Computed values

Within r2SCAN+rVV10, the (10-10) surface of Y3NiAl3Ge2 (P-62m) (6.0 Å film) is found to have a surface energy of 1.40 J/m². A (010)-oriented surface of orthorhombic Zr2VN3 (Immm, no. 71) (8.9 Å film) was studied in GGA-PBEsol (remark: doubtful), where its largest spin moment on one atom equals 0.064 μB. Within GGA-PBEsol, Ga substituting for Sn in SnGeSi2O8 (P2/m) (1 in 4) is found to have a computed widest gap near the Fermi level of 2.716 eV and a computed gap between filled and empty levels of 0.000 eV. tetragonal Al2S2Se (I41md, no. 109) was studied in r²SCAN, where its energy of formation equals -1.18 eV per atom.